Computed values

wurtzite Zn0.67Mg0.33O with uncompensated vacancies on 6.25% of the O sites (stress-free, one quasi-random Zn32Mg16O45 cell, single domain) was studied in DFT (PBEsol) (remark: not checked against measurements), where its piezoelectric constant e33 equals 1.31 C/m², its piezoelectric constant e31 equals -0.53 C/m², its piezoelectric constant e15 equals -0.36 C/m² and its piezoelectric constant e31,f of a clamped film equals -1.22 C/m².
polar orthorhombic ZrO2 (space group 29) with a cation-site Ti fraction of 6.25% ((001) film, -1% biaxial strain, Zr30Ti2O64 SQS cell, single domain, axis 1 = long axis, axis 3 ∥ P (fluorite reference)) was studied in DFT (PBEsol) (remark: not checked against measurements), where its piezoelectric constant e33 equals -1.38 C/m², its piezoelectric constant e31 equals -1.65 C/m², its piezoelectric constant e32 equals -2.08 C/m², its piezoelectric constant e15 equals -0.27 C/m² and its piezoelectric constant e24 equals 0.88 C/m².
yttrium-doped wurtzite GaN (8.33% of cation sites) (single-domain (0001) epitaxial film, +1% biaxial strain, alloy modeled by one Ga44Y4N48 SQS) was studied in DFT-LDA (remark: not checked against measurements), where its piezoelectric constant e33 equals 1.34 C/m², its piezoelectric constant e31 equals -0.46 C/m², its piezoelectric constant e15 equals -0.28 C/m² and its piezoelectric constant e31,f of a clamped film equals -0.91 C/m².
Within HSE06 hybrid DFT, gallium-doped wurtzite AlN (8.33% of cation sites) (stress-free, Al44Ga4N48 SQS supercell, one configuration, monodomain) (remark: not checked against measurements) is found to have a piezoelectric constant e33 of 1.44 C/m², a piezoelectric constant e31 of -0.59 C/m², a piezoelectric constant e15 of -0.33 C/m² and a piezoelectric constant e31,f of a clamped film of -0.99 C/m².
beryllium-doped wurtzite Zn0.67Mg0.33O (16.7% of cation sites) (stress-free, Zn24Mg16Be8O48 SQS supercell, one configuration, monodomain) was studied in DFT-LDA (remark: not checked against measurements), where its piezoelectric constant e33 equals 1.46 C/m², its piezoelectric constant e31 equals -0.66 C/m², its piezoelectric constant e15 equals -0.47 C/m² and its piezoelectric constant e31,f of a clamped film equals -1.43 C/m².
wurtzite AlN with Zn on 8.33% of the cation sites and Si on 8.33% of the cation sites ((0001) film at -2% biaxial strain, one quasi-random Al40Zn4Si4N48 cell, single domain) was studied in r2SCAN meta-GGA (remark: not checked against measurements), where its piezoelectric constant e33 equals 1.02 C/m², its piezoelectric constant e31 equals -0.68 C/m², its piezoelectric constant e15 equals -0.44 C/m² and its piezoelectric constant e31,f of a clamped film equals -0.94 C/m².
wurtzite AlN with Y on 8.33% of the cation sites ((0001) film at -1% biaxial strain, one quasi-random Al44Y4N48 cell, single domain) was studied in DFT (PBEsol) (remark: not checked against measurements), where its piezoelectric constant e33 equals 1.59 C/m², its piezoelectric constant e31 equals -0.75 C/m², its piezoelectric constant e15 equals -0.44 C/m² and its piezoelectric constant e31,f of a clamped film equals -1.33 C/m².
Within HSE06 hybrid DFT, polar orthorhombic (Pca21) Hf0.5Zr0.5O2 with La on 6.25% of the cation sites, Ti on 3.12% of the cation sites and compensating vacancies on 1.56% of the O sites (stress-free, one quasi-random Zr15Hf14La2TiO63 cell, single domain, axis 1 the long one and 3 along the polarization as counted from fluorite) (remark: not checked against measurements) is found to have a piezoelectric constant e33 of -1.51 C/m², a piezoelectric constant e31 of -2.35 C/m², a piezoelectric constant e32 of -1.78 C/m², a piezoelectric constant e15 of -0.47 C/m² and a piezoelectric constant e24 of 0.52 C/m².
Within r2SCAN+rVV10, wurtzite AlN with 25% Zn and 8.33% W on the cation sublattice (stress-free, Al32Zn12W4N48 SQS supercell, one configuration, monodomain) (remark: not checked against measurements; the gap is narrow, which makes responses unsure) is found to have a piezoelectric constant e33 of 1.34 C/m², a piezoelectric constant e31 of -0.40 C/m², a piezoelectric constant e15 of -0.26 C/m² and a piezoelectric constant e31,f of a clamped film of -0.85 C/m².
wurtzite AlN with 4.17% Ga and 4.17% La on the cation sublattice (stress-free, Al44Ga2La2N48 SQS supercell, one configuration, monodomain) was studied in HSE06 hybrid DFT (remark: not checked against measurements), where its piezoelectric constant e33 equals 1.50 C/m², its piezoelectric constant e31 equals -0.58 C/m², its piezoelectric constant e15 equals -0.42 C/m² and its piezoelectric constant e31,f of a clamped film equals -1.04 C/m².
polar orthorhombic (Pca21) HfO2 with Ba on 3.12% of the cation sites and compensating vacancies on 1.56% of the O sites ((001) film at -2% biaxial strain, one quasi-random Hf31BaO63 cell, single domain, axis 1 the long one and 3 along the polarization as counted from fluorite) was studied in r2SCAN+rVV10 (remark: not checked against measurements), where its piezoelectric constant e33 equals -0.89 C/m², its piezoelectric constant e31 equals -0.92 C/m², its piezoelectric constant e32 equals -1.63 C/m², its piezoelectric constant e15 equals -0.06 C/m² and its piezoelectric constant e24 equals 0.68 C/m².
cadmium-doped wurtzite ZnO (33.3% of cation sites) (stress-free, Zn32Cd16O48 SQS supercell, one configuration, monodomain) was studied in HSE06 hybrid DFT (remark: not checked against measurements), where its piezoelectric constant e33 equals 1.26 C/m², its piezoelectric constant e31 equals -0.57 C/m², its piezoelectric constant e15 equals -0.45 C/m² and its piezoelectric constant e31,f of a clamped film equals -1.27 C/m².
Within DFT-LDA, wurtzite AlN with 8.33% B and 8.33% Y on the cation sublattice (stress-free, Al40B4Y4N48 SQS supercell, one configuration, monodomain) (remark: not checked against measurements) is found to have a piezoelectric constant e33 of 1.81 C/m², a piezoelectric constant e31 of -0.60 C/m², a piezoelectric constant e15 of -0.43 C/m² and a piezoelectric constant e31,f of a clamped film of -1.30 C/m².
nitrogen-doped polar orthorhombic HfO2 (space group Pca2_1), N on 3.12% of anion sites, compensating V_O on 1.56% of O sites (cell and ions relaxed to zero stress, Hf32O61N2 cell, single-domain state, 1 along the long axis, 3 along P measured from the fluorite phase) was studied in HSE06 hybrid DFT (remark: not checked against measurements), where its piezoelectric constant e33 equals -0.99 C/m², its piezoelectric constant e31 equals -1.57 C/m², its piezoelectric constant e32 equals -1.23 C/m², its piezoelectric constant e15 equals -0.23 C/m² and its piezoelectric constant e24 equals 0.53 C/m².
Pca2₁ ZrO2 with Y on 6.25% and Nb on 6.25% of the cation sites ((001) film, 0% biaxial strain, Zr28Y2Nb2O64 SQS cell, single domain, axis 1 = long axis, axis 3 ∥ P (fluorite reference)) was studied in DFT (PBEsol) (remark: not checked against measurements), where its piezoelectric constant e33 equals -1.62 C/m², its piezoelectric constant e31 equals -1.72 C/m², its piezoelectric constant e32 equals -1.83 C/m², its piezoelectric constant e15 equals -0.27 C/m² and its piezoelectric constant e24 equals 0.83 C/m².
Within DFT-LDA, wurtzite Al0.67Sc0.33N with La on 16.7% of the cation sites ((0001) film at 0% biaxial strain, one quasi-random Al24Sc16La8N48 cell, single domain) (remark: not checked against measurements) is found to have a piezoelectric constant e33 of 2.36 C/m², a piezoelectric constant e31 of -0.76 C/m², a piezoelectric constant e15 of -0.55 C/m² and a piezoelectric constant e31,f of a clamped film of -2.26 C/m².
polar orthorhombic (Pca21) Hf0.5Zr0.5O2 with Er on 18.8% of the cation sites and compensating vacancies on 4.69% of the O sites (stress-free, one quasi-random Hf13Zr13Er6O61 cell, single domain, axis 1 the long one and 3 along the polarization as counted from fluorite) was studied in DFT (PBEsol) (remark: not checked against measurements; a more distorted form of the stress-free polar phase is lower; functionals disagree widely), where its piezoelectric constant e33 equals -0.53 C/m².
Within r2SCAN+rVV10, zirconium-doped wurtzite Al0.75Sc0.25N (6.25% of the cation sites) with 2.08% compensating cation vacancies (single-domain (0001) epitaxial film, -2% biaxial strain, alloy modeled by one Al32Sc12Zr3N48 SQS) (remark: not checked against measurements) is found to have a piezoelectric constant e33 of 2.25 C/m², a piezoelectric constant e31 of -0.74 C/m², a piezoelectric constant e15 of -0.37 C/m² and a piezoelectric constant e31,f of a clamped film of -1.94 C/m².
wurtzite AlN with 8.33% Mg and 8.33% Ti on the cation sublattice (single-domain (0001) epitaxial film, +2% biaxial strain, alloy modeled by one Al40Mg4Ti4N48 SQS) was studied in r2SCAN meta-GGA (remark: not checked against measurements), where its piezoelectric constant e33 equals 2.29 C/m², its piezoelectric constant e31 equals -0.46 C/m², its piezoelectric constant e15 equals -0.12 C/m² and its piezoelectric constant e31,f of a clamped film equals -1.46 C/m².
zirconium-doped wurtzite Al0.75Sc0.25N (18.8% of the cation sites) with 6.25% compensating cation vacancies (stress-free, Al24Sc12Zr9N48 SQS supercell, one configuration, monodomain) was studied in r2SCAN meta-GGA (remark: not checked against measurements), where its piezoelectric constant e33 equals 3.82 C/m², its piezoelectric constant e31 equals -0.73 C/m², its piezoelectric constant e15 equals -0.07 C/m² and its piezoelectric constant e31,f of a clamped film equals -3.98 C/m².
wurtzite AlN with La on 16.7% of the cation sites (stress-free, one quasi-random Al40La8N48 cell, single domain) was studied in DFT (PBEsol) (remark: not checked against measurements), where its piezoelectric constant e33 equals 1.32 C/m², its piezoelectric constant e31 equals -0.64 C/m², its piezoelectric constant e15 equals -0.59 C/m² and its piezoelectric constant e31,f of a clamped film equals -1.12 C/m².
Within DFT-LDA, wurtzite AlN with 16.7% Ca and 16.7% Zr on the cation sublattice (single-domain (0001) epitaxial film, 0% biaxial strain, alloy modeled by one Al32Ca8Zr8N48 SQS) (remark: not checked against measurements) is found to have a piezoelectric constant e33 of 2.08 C/m², a piezoelectric constant e31 of -0.78 C/m², a piezoelectric constant e15 of -0.36 C/m² and a piezoelectric constant e31,f of a clamped film of -2.02 C/m².
polar orthorhombic (Pca21) ZrO2 with Dy on 6.25% of the cation sites and compensating vacancies on 1.56% of the O sites (stress-free, one quasi-random Zr30Dy2O63 cell, single domain, axis 1 the long one and 3 along the polarization as counted from fluorite) was studied in DFT-LDA (remark: not checked against measurements), where its piezoelectric constant e33 equals -1.66 C/m², its piezoelectric constant e31 equals -0.74 C/m², its piezoelectric constant e32 equals -1.64 C/m², its piezoelectric constant e15 equals -0.08 C/m² and its piezoelectric constant e24 equals 0.77 C/m².
polar Pca2₁ ZrO2 containing Dy on 12.5% of cation sites together with compensating O-site vacancies on 3.12% of O sites (zero stress, single Zr28Dy4O62 SQS, single domain, axis 1 ∥ long axis, axis 3 ∥ P (fluorite reference)) was studied in r2SCAN meta-GGA (remark: not checked against measurements; a more distorted form of the stress-free polar phase is lower), where its piezoelectric constant e33 equals -0.90 C/m², its piezoelectric constant e31 equals -0.63 C/m², its piezoelectric constant e32 equals -1.21 C/m², its piezoelectric constant e15 equals -0.02 C/m² and its piezoelectric constant e24 equals 0.78 C/m².
Within DFT (PBEsol), wurtzite AlN with 8.33% Ca and 8.33% Ti on the cation sublattice (single-domain (0001) epitaxial film, -1% biaxial strain, alloy modeled by one Al40Ca4Ti4N48 SQS) (remark: not checked against measurements) is found to have a piezoelectric constant e33 of 1.55 C/m², a piezoelectric constant e31 of -0.62 C/m², a piezoelectric constant e15 of -0.41 C/m² and a piezoelectric constant e31,f of a clamped film of -1.24 C/m².
polar orthorhombic (Pca21) HfO2 with Cd on 3.12% of the cation sites and compensating vacancies on 1.56% of the O sites (stress-free, one quasi-random Hf31CdO63 cell, single domain, axis 1 the long one and 3 along the polarization as counted from fluorite) was studied in HSE06 hybrid DFT (remark: not checked against measurements), where its piezoelectric constant e33 equals -1.14 C/m², its piezoelectric constant e31 equals -1.66 C/m², its piezoelectric constant e32 equals -1.38 C/m², its piezoelectric constant e15 equals -0.26 C/m² and its piezoelectric constant e24 equals 0.50 C/m².
Within r2SCAN+rVV10, wurtzite GaN with Mg on 16.7% of the cation sites and Si on 16.7% of the cation sites ((0001) film at +2% biaxial strain, one quasi-random Ga32Mg8Si8N48 cell, single domain) (remark: not checked against measurements) is found to have a piezoelectric constant e33 of 1.23 C/m², a piezoelectric constant e31 of -0.28 C/m², a piezoelectric constant e15 of -0.18 C/m² and a piezoelectric constant e31,f of a clamped film of -0.63 C/m².
Pca2₁ ZrO2 with Zn on 3.12% and W on 3.12% of the cation sites (zero stress, single Zr30ZnWO64 SQS, single domain, axis 1 ∥ long axis, axis 3 ∥ P (fluorite reference)) was studied in DFT-LDA (remark: not checked against measurements), where its piezoelectric constant e33 equals -1.83 C/m², its piezoelectric constant e31 equals -1.55 C/m², its piezoelectric constant e32 equals -1.79 C/m², its piezoelectric constant e15 equals -0.21 C/m² and its piezoelectric constant e24 equals 0.73 C/m².
Within r2SCAN meta-GGA, polar orthorhombic (Pca21) Hf0.5Zr0.5O2 with Sr on 3.12% of the cation sites and compensating vacancies on 1.56% of the O sites ((001) film at +1% biaxial strain, one quasi-random Zr16Hf15SrO63 cell, single domain, axis 1 the long one and 3 along the polarization as counted from fluorite) (remark: not checked against measurements) is found to have a piezoelectric constant e33 of -1.66 C/m², a piezoelectric constant e31 of -2.41 C/m², a piezoelectric constant e32 of -1.86 C/m², a piezoelectric constant e15 of -0.46 C/m² and a piezoelectric constant e24 of 0.50 C/m².
wurtzite GaN with Sc on 12.5% of the cation sites (stress-free, one quasi-random Ga42Sc6N48 cell, single domain) was studied in HSE06 hybrid DFT (remark: not checked against measurements), where its piezoelectric constant e33 equals 1.05 C/m², its piezoelectric constant e31 equals -0.46 C/m², its piezoelectric constant e15 equals -0.28 C/m² and its piezoelectric constant e31,f of a clamped film equals -0.81 C/m².
polar orthorhombic (Pca21) Hf0.5Zr0.5O2 with Gd on 12.5% of the cation sites, Ti on 6.25% of the cation sites and compensating vacancies on 3.12% of the O sites (stress-free, one quasi-random Hf13Zr13Gd4Ti2O62 cell, single domain, axis 1 the long one and 3 along the polarization as counted from fluorite) was studied in HSE06 hybrid DFT (remark: not checked against measurements; the polar phase is strongly distorted), where its piezoelectric constant e33 equals -0.59 C/m², its piezoelectric constant e31 equals -0.84 C/m², its piezoelectric constant e32 equals -0.55 C/m², its piezoelectric constant e15 equals 0.02 C/m² and its piezoelectric constant e24 equals 0.65 C/m².
wurtzite GaN with 8.33% Zn and 8.33% Si on the cation sublattice (single-domain (0001) epitaxial film, 0% biaxial strain, alloy modeled by one Ga40Zn4Si4N48 SQS) was studied in r2SCAN+rVV10 (remark: not checked against measurements), where its piezoelectric constant e33 equals 0.74 C/m², its piezoelectric constant e31 equals -0.45 C/m², its piezoelectric constant e15 equals -0.30 C/m² and its piezoelectric constant e31,f of a clamped film equals -0.63 C/m².